Calculated properties

* Cs2SrCaH6 (space group Fm-3m): PBEsol static dielectric constant 11.9
* L12 Pt₃Ag (space group #221), uniaxial strain ∥ [110]: +2%: optB88-vdW (remark: without LO-TO splitting) top zone-centre optical mode 194 cm-1